RPBE gives Ar trapped at a vacancy in Co (Fm-3m, No. 225) (ferromagnetic, Ar with 12 Co neighbors) a partial charge on argon from Bader analysis of -0.21 e, a V_Bader(Ar) of 14.1 Å^3, an Ar magnetic moment of 0.05 μB and a total magnetic moment change ΔM with respect to the pristine host of -2.3 μB.
r²SCAN+rVV10 gives one Ar atom in amorphous phase of SnO2 (at one cell's bottleneck, in a ring of 5 Sn and 5 O atoms, centred 1.46 Å from the nearest atom of the undisturbed glass, closest contact Ar to O 2.46 Å, at the transition state) (remark: a learned potential made the glass; bonds of the glass change) an atoms-in-molecules (AIM) charge on argon of -0.05 e, a maximum displacement d_max of any glass atom of 1.02 Å and a glass-network distortion energy ΔE_dist of 2.03 eV.